Calculated properties

r²SCAN run on Nb2IrB2 in P4/mbm finished: interband ε2 (0.5 eV) = 47, interband ε2 (0.75 eV) = 41, interband ε2 (1 eV) = 35, interband ε2 (1.25 eV) = 22, interband ε2 (1.5 eV) = 20, interband ε2 (2 eV) = 22
r²SCAN run on ScMgPtGa in F-43m finished: absorption of a small sphere in water (400 to 700 nm) = 22 μm²/μm³, absorption of a small sphere in water (700 to 1350 nm) = 4.9 μm²/μm³